CdMn2Br6 (P-31m) by LDA => maximum local spin moment 4.270 Bohr magnetons
CoCu (11-20) surface (R-3m), t_film = 6.2 Å by r2SCAN => γ_surf 2.2 J/m2
Mn3Fe8Si5 (Pm-3m) by PBEsol => degree of spin polarisation around EF 80.24 %, G_VRH 120.8 GPa, Young's modulus E in the Hill approximation 314.5 GPa, C11 350.5 GPa, C12 220.9 GPa, C44 183.2 GPa
ordered InP0.625As0.375 (Cm), iron on the indium site (Fe_In) (site 5 of 6), sublattice concentration 1/16 by PET-OMat-S (machine-learned potential) => substitution energy E_sub 1.5 eV
SrAu4ZnIn, (100)-oriented film, ca. 7 Å thick, outermost gold exchanged for silver by HISS => calculated band gap 0.0 eV
SrRuGe3 (P63/mmc), (11-20) surface, 9.2 Å film by r2SCAN+rVV10 => near-Fermi-level density of states (DOS, window half-width ≈ 0.2 eV) 0.486 states/eV per atom
UVC2 (100) surface (Pnma), t_film = 5.5 Å by PBEsol+SOC => γ_surf 3.4 J/m2
Sc6P2As3Sb (P-1), silicon on the arsenic site (Si_As) (site 1 of 2), sublattice concentration 1/9 by HSE06 => near-Fermi-level density of states (DOS, window half-width ≈ 0.4 eV) 0.121 states/eV per atom
Ga3Al2PSb4 (11-20) surface (R3m), t_film = 6.4 Å by PBEsol => electron work function 4.9 eV
CaPdIn5 (P4/mmm), neutral Pd vacancy, 28-atom cell, from the pure elements by r2SCAN => energy of formation 1.9 eV
Sc4Ga2O (100) surface (I4/mmm), t_film = 8.4 Å by LDA => calculated band gap 0.0 eV
Cr2AlC (R3m) by HISS => near-Fermi-level density of states (DOS, window half-width ≈ 0.2 eV) 0.259 states/eV per atom, average band velocity magnitude at EF 4.493 10⁵ m/s
AlB6N4P3 (R3m) by r2SCAN => enthalpy of formation -0.5 eV/atom
HfCoNiIn (F-43m), (110) surface, 6.6 Å film by HSE06 => net magnetic moment μ 0.3 Bohr magnetons per atom
Ge2Si (Cmc21), (110) surface, 11.8 Å film, hydrogen-capped by LDA => E_vac − E_VBM 4.4 eV
Ca2Mg3InZn8 (P-4m2) by r2SCAN => calculated band gap 0.0 eV
Ta2Ru5Al3 (P-1), silicon on the aluminum site (Si_Al) (site 1 of 2), sublattice concentration 1/9 by r2SCAN => substitution energy E_sub 0.0 eV
ThCdNAs (R-3m), neutral cadmium antisite on the thorium site (Cd_Th), 32-atom supercell by r2SCAN+rVV10 => calculated energy gap between occupied and unoccupied states 0.000 eV
KAuBr3, (100)-oriented film, thickness ≈ 11 Å, indices referred to the ordered cell, I substituted for the outermost Br by HISS => calculated band gap 1.0 eV
TlHfS2Cl (100) surface (P21/m), t_film = 16.0 Å by LDA => E_vac − E_VBM 5.9 eV
Nb2WMoS8 (Pm), bismuth on the niobium site (Bi_Nb) (site 1 of 2), sublattice concentration 1/4 by GFN1-xTB (tight binding) (remark: doubtful: it relaxed to a cell whose proportions differ from the given one's by over 8%) => near-Fermi-level density of states (DOS, window half-width ≈ 0.4 eV) 0.617 states/eV per atom
In4PAsSb2 (11-20) surface (P3m1), t_film = 6.6 Å by PBEsol => electron affinity 4.3 eV
Cu2Sb-type MnAlGe (P4/nmm), silicon on the manganese site (Si_Mn), sublattice concentration 1/8 by PBEsol+DMFT => max. long-lived d moment (PM state) 2.128 Bohr magnetons, maximum instantaneous local moment of a d shell 2.702 Bohr magnetons
LiNb3O8 (P21/m), cadmium on the lithium site (Cd_Li), sublattice concentration 1/4 by HSE06 (remark: doubtful: it includes the strain energy of another functional's geometry) => substitution energy E_sub 3.7 eV